[DFT-r2SCAN] ordered Ta0.5Nb0.5Al (P4/mmm): lattice constant a = 3.986 Å, lattice constant c = 4.180 Å
[DFT (LDA)] Hf3Zr2S8Te2 (P-3m1), phosphorus atom occupying a sulfur lattice site (site 1 of 4), 1 of 32 replaced: density of states within about 0.4 eV of the Fermi level = 0.195 states/eV per atom